DFT results

| crystal | system | functional | remark | result |
|---|---|---|---|---|
| atomic Cl adsorbed on bare θ-TaN(0001), ending in Ta | coverage 1.12 per nm² | vdW-DF2 | the surface is metastable, as it has a lower form | shortest adsorbate–surface Cl–Ta distance 2.60 Å |
| gas-phase ion-pair dissociation e⁻ + CCl$_2$BrI → CClBrI⁺ + Cl⁻ + e⁻ | - | CCSD(T)//ωB97X-D3(BJ) | not checked against measurements | thermodynamic energy threshold E$_{thr}$ at 0 K 7.08 eV |